VRh3Ge4 (Pm) / DFT-r2SCAN / mass per unit volume: 8.85 g/cm3 / energy above the convex hull of competing phases: 77 meV per atom / cohesive energy (E_coh): 4.99 eV/atom / total density of states (TDOS) at EF: 0.39 per eV per atom